DFT results

HSE06 on r²SCAN geometries gives an O atom (bonded to 1 In and 2 Ga; 3.43 Å from the defect) at an O vacancy holding two H (charge +2; as one H on metal and a hydroxyl; the missing O was bonded to 2 Ga and 1 Zn; nearest metals Ga at 1.8 Å, Zn at 2.0 Å, Ga at 2.7 Å, Zn at 3.1 Å and Zn at 3.6 Å) in amorphous InGaZnO4 of low density (5.24 g/cm³) (remark: such values missed their lab check; a learned potential made the glass) a C_Q(¹⁷O) of 5.85 MHz.